Within r2SCAN, a C_i⁰ center in V6PtAl intermetallic in Pm-3 (32-atom supercell) is found to have a maximum host-atom displacement Δr_max of 0.385 Å.